Q: What does r2SCAN+rVV10 give for P4/mmm MnIr(110) on P63mc CdSe(11-20)?
A: The minimum interfacial distance is 2.50 angstrom and the interfacial dipole energy is 0.61 eV.

Task: estimate the r2SCAN+rVV10 with HSE06 band edges result for Ag(111) on antifluorite-type Li<sub>2</sub>O(111).
Answer: n-type barrier height 4.94 eV

Task: estimate the r2SCAN with HSE06 band edges result for a ScPt contact on H-terminated diamond(111) (remark: this method failed its lab check).
Answer: n-type barrier height 4.20 eV and p-type barrier height 1.09 eV

Task: estimate the r2SCAN+rVV10 with dielectric-dependent hybrid r2SCAN band edges result for the CuBr(110) (F-43m)/Ga<sub>2</sub>AsP(100) (P-4m2) [zincblende (110)] interface, lattice match 3 (remark: this method missed its lab check).
Answer: barrier height for holes going from CuBr to Ga<sub>2</sub>AsP -0.66 eV and barrier height for electrons going from Ga<sub>2</sub>AsP to CuBr 0.17 eV

Task: estimate the r2SCAN+rVV10 with HSE06 band edges result for Cmcm ZrSi2(001) on Amm2 SrNb6O16(010) (remark: this method failed a lab check: a barrier's change between two metals on one substrate).
Answer: n-type barrier height -0.02 eV and p-type barrier height 3.16 eV

Task: estimate the r2SCAN with HSE06 band edges result for a Ca contact on AlAs(110) (remark: this method failed a lab check: a barrier's change between two contacts on one III–V crystal; this method failed a lab check: a barrier's change between two nitrides or other such compounds on Si or Ge).
Answer: n-type barrier height 0.47 eV and p-type barrier height 1.52 eV

Task: estimate the r2SCAN result for a Zr<sub>3</sub>Cu<sub>4</sub>Si<sub>2</sub> contact on GaAs(001).
Answer: interface energy 0.35 J m-2

Q: What does r2SCAN+rVV10 give for Au(001) on NiSi(011) (MnP structure)?
A: The work of separation W<sub>sep</sub> is 2.59 J m-2, the effective work of adhesion min(W<sub>sep</sub>, 2γ_metal) is 2.59 J m-2, the wetting angle is 30 degrees and the interface distance d<sub>int</sub> is 1.74 angstrom.

Task: estimate the a dielectric-dependent hybrid+SOC result for LaAl0.25Sc0.75O3/KTaO3 on SrTiO3(001).
Answer: barrier height for holes going from LaAl<sub>0.25</sub>Sc<sub>0.75</sub>O<sub>3</sub> to KTaO<sub>3</sub> 0.285 eV, theoretical bandgap of LaAl<sub>0.25</sub>Sc<sub>0.75</sub>O<sub>3</sub> 6.288 eV and theoretical bandgap of KTaO<sub>3</sub> 3.854 eV

Task: estimate the r2SCAN+rVV10 result for ErNiSb(110) (F-43m) with a CdZnTe<sub>2</sub>(100) (P-4m2) [zincblende (110)] overlayer.
Answer: work of separation W<sub>sep</sub> 1.61 J m-2, minimum interfacial distance 2.65 angstrom and interfacial dipole energy 0.28 eV

Q: What does r2SCAN+rVV10 with HSE06 band edges give for I4/mcm AgAuF4(101) on P63/mmc BN(0001)?
A: The barrier height for holes going from AgAuF<sub>4</sub> to BN is -1.15 eV and the barrier height for electrons going from BN to AgAuF<sub>4</sub> is -4.37 eV.

Task: estimate the r2SCAN result for C-for-Ge/Si substitution at the Ti<sub>5</sub>Si<sub>3</sub>(0001)/Si<sub>0.5</sub>Ge<sub>0.5</sub>(111) heterointerface (1.88×10¹⁴ atoms/cm²) (remark: another sort of site lies lower; a lone dopant may differ; an idealized interface; this method failed its lab check).
Answer: change in electron barrier height upon doping -0.07 eV